Simulation summary

With r2SCAN+rVV10, we obtain for titanium- and carbon-doped cubic rocksalt AlN (8.33% of cation sites and 8.33% of anion sites, respectively) (zero pressure, one Al<sub>44</sub>Ti<sub>4</sub>C<sub>4</sub>N<sub>44</sub> SQS) a mean Bader charge on Al atoms of 2.54 e, a mean Bader charge on Ti atoms of 2.00 e, a mean Bader charge on N atoms of -2.48 e and a mean Bader charge on C atoms of -2.59 e. With r2SCAN+rVV10, we obtain for layered hexagonal AlN co-doped with 16.7 cat% Mg and 16.7 cat% Zr, held flat (Al<sub>32</sub>Mg<sub>8</sub>Zr<sub>8</sub>N<sub>48</sub> SQS supercell, one configuration, coherent with wurtzite (0001) at +3% biaxial strain) a mean Bader charge on Al atoms of 2.51 e, a mean Bader charge on Mg atoms of 1.70 e, a mean Bader charge on Zr atoms of 2.29 e and a mean Bader charge on N atoms of -2.34 e. With r2SCAN+rVV10, we obtain for antipolar o-HfO<sub>2</sub> (Pbca) with 12.5% Al cation substitution compensated by 3.12% vacancies on the O sublattice (polar-phase (111) in-plane lattice, ε<sub>∥</sub> = 0%, this phase in its lowest-energy epitaxial orientation, single quasirandom Hf<sub>28</sub>Al<sub>4</sub>O<sub>62</sub> supercell) a mean Bader charge on Al atoms of 2.59 e, a mean Bader charge on Hf atoms of 2.72 e and a mean Bader charge on O atoms of -1.40 e. With r2SCAN+rVV10, we obtain for rock salt Al0.67Sc0.33N with As on 4.17% of the anion sites (stress-free, one quasi-random Al32Sc16N46As2 cell) a mean Bader charge on Al atoms of 2.51 e, a mean Bader charge on Sc atoms of 1.89 e, a mean Bader charge on N atoms of -2.31 e and a mean Bader charge on As atoms of -2.12 e.